Calculated properties

Q: What does PBE give for the (10-10) surface of HfN (P63/mmc) (5.5 Å film) (remark: doubtful)?
A: The density of electronic states g(E) within roughly 0.2 eV on either side of the Fermi level is 0.323 states/eV per atom.